r2SCAN gives CrRh [Amm2] an enthalpy of formation of 0.08 eV atom⁻¹. PBEsol predicts that In2NBi [P4/nmm, no. 129] has an enthalpy of formation of 0.28 eV atom⁻¹. r2SCAN gives TaRuPt4 [F-43m, no. 216] an enthalpy of formation of -0.05 eV atom⁻¹. PBEsol gives BaSrIn4O8 [P-31m, no. 162] an enthalpy of formation of -1.86 eV atom⁻¹. PBEsol gives SrCd2P2 [P-3m1, no. 164] an enthalpy of formation of -0.61 eV atom⁻¹. PET-OMAD-S (machine-learned potential) predicts that InCuSSe [C2/m, no. 12] has an enthalpy of formation of -0.38 eV atom⁻¹. LDA gives SnAu [Pm-3m, no. 221] (remark: doubtful: it includes the strain energy of another functional's geometry) an enthalpy of formation of -0.03 eV atom⁻¹. When SnAu (hexagonal, P63/mmc) is measured, the formation enthalpy is -30.5 kJ/mol (298 K). LDA predicts that W6Os7 [R-3m, no. 166] (remark: doubtful: it includes the strain energy of another functional's geometry) has an enthalpy of formation of 0.22 eV atom⁻¹. OFR2 gives VCrGaC [P-3m1, no. 164] (remark: doubtful: it includes the strain energy of another functional's geometry) an enthalpy of formation of -0.37 eV atom⁻¹. r2SCAN gives CsRb3Rh2Sb4 [Amm2, no. 38] an enthalpy of formation of -0.45 eV atom⁻¹. LDA gives InGa7Se5S3 [P3m1, no. 156] (remark: doubtful: it includes the strain energy of another functional's geometry) an enthalpy of formation of -0.58 eV atom⁻¹. SevenNet-0 (machine-learned potential) predicts that Pd2Fe2Co3 [R3m] has an enthalpy of formation of 0.07 eV atom⁻¹.